Simulation summary

Compound & System & Theory & Remark & Result \\
\hline
clean InP(110) surface with an adsorbed Mn_3 cluster & most favorable adsorption geometry found, cluster unreacted with the surface & r²SCAN+rVV10 & this method missed its lab check; an atom lies within the surface; includes a change of depth between the clusters; the intact adatom is only metastable; rests on an intact structure that is metastable against reacting with the surface & ΔE for detaching one adatom to infinite separation on the surface 0.67 eV \\
clean RuAl(110) surface with an adsorbed Co_5 cluster & most favorable adsorption geometry found, cluster unreacted with the surface & r²SCAN+rVV10 & this method missed its lab check; a larger cell may hold a lower, longer shape; the program warned about an electronic state; the slab's magnetism may be an artefact & ΔE for detaching one adatom to infinite separation on the surface 0.54 eV \\
3-atom Sb nanocluster on β-Si3N4(10-10) whose surface holds 4.5 NH2 and 4.5 NH per nm² & most favorable adsorption geometry found, cluster unreacted with the surface & r²SCAN+rVV10 & this method missed its lab check; may include a change of the surface itself & ΔE for detaching one adatom to infinite separation on the surface 2.40 eV \\
Mg ad-cluster of 4 atoms on Al(111) & most favorable adsorption geometry found, cluster unreacted with the surface & r²SCAN+rVV10 & this method missed its lab check; the program warned about an electronic state & ΔE for detaching one adatom to infinite separation on the surface 0.45 eV \\
supported Sb_6 cluster on bare c-TaN(100) with a distorted substrate & most favorable adsorption geometry found, cluster unreacted with the surface & RPBE & the same calculation in r2SCAN+rVV10 missed its lab check; a larger cell may hold a lower, longer shape; a cluster reacted with the surface in this method; a soft, vacancy-free slab, unlike the real crystal & ΔE for detaching one adatom to infinite separation on the surface 0.76 eV \\
Fe4 cluster adsorbed on monolayer WS2 & most favorable adsorption geometry found, cluster unreacted with the surface & rev-vdW-DF2 & the same calculation in r2SCAN+rVV10 missed its lab check; rests on an intact structure that is metastable against reacting with the surface & ΔE for detaching one adatom to infinite separation on the surface 1.80 eV; E_frag (2 + 2 atoms, fragments adsorbed) 2.46 eV \\
adsorbed rhodium cluster of 6 atoms on clean monoclinic WO3(001) & most favorable adsorption geometry found, cluster unreacted with the surface & r²SCAN+rVV10 & this method missed its lab check; may include a change of the surface itself; the program warned about an electronic state & ΔE for detaching one adatom to infinite separation on the surface 0.91 eV \\
Ta6 cluster adsorbed on monolayer MoSe2 & most favorable adsorption geometry found, cluster unreacted with the surface & rev-vdW-DF2 & the same calculation in r2SCAN+rVV10 missed its lab check; a larger cell may hold a lower, longer shape; rests on an intact structure that is metastable against reacting with the surface & ΔE for detaching one adatom to infinite separation on the surface 4.87 eV \\